| Formula | System | Functional | Remark | Result |
|---|---|---|---|---|
| vacuum-separated ZrO2 (110) slab containing 6 cation planes and constructed from the tetragonal structure (space group P42/nmc) | indexed using lattice constants 3.6 × 3.6 × 5.2 Å, double-sided O adsorption as peroxo species, +2 O per face per lateral cell of 26 Å² | r²SCAN on r²SCAN+rVV10 geometries | not checked against measurements; it may have no barrier to the lower form; only metastable | γ_surf (mean of both faces, relative to the crystal and free O2 at 0 K) 1.86 J/m²; total energy referenced to the bulk monoclinic (P21/c) crystal and isolated O2 molecules at T = 0 K 591.0 meV per cation; abs(E_vac(top face) − E_vac(bottom face)) 0.01 eV |
| substrate-free HfO2 film 8 cation layers thick, cut parallel to the (101) plane of the non-polar Pbcn crystal | pristine surface, indexed using lattice parameters 4.9, 5.7 and 5.2 Å | PBEsol on r²SCAN+rVV10 geometries | not checked against measurements; it may have no barrier to the lower form; only metastable | γ_surf (mean of both faces) 1.57 J/m²; energy above the bulk monoclinic (P21/c) polymorph 632.7 meV per cation; abs(E_vac(top face) − E_vac(bottom face)) 0.00 eV |
| substrate-free Hf0.5Zr0.5O2 film 5 cation layers thick, cut parallel to the (100) plane of the non-polar Pbcn crystal | indices in the a, b, c = 4.9, 5.7, 5.2 Å setting, Hf/Zr alternating plane by plane, adsorbate-free | r²SCAN+rVV10 | not checked against measurements; it may have no barrier to the lower form; only metastable | γ_surf (mean of both faces) 2.26 J/m²; energy above the bulk monoclinic (P21/c) polymorph 967.5 meV per cation; E_rel with respect to the lowest minimum located for this film 176 meV per cation; abs(E_vac(top face) − E_vac(bottom face)) 0.00 eV |